DFT results

At the MACE-MPA-0 (machine-learned potential) level, SrAuAl (#62) shows an energy of formation of -0.60 eV per atom.

According to SevenNet-0 (machine-learned potential), Ta₂Co₂Al (#127) has an energy of formation of -0.34 eV per atom.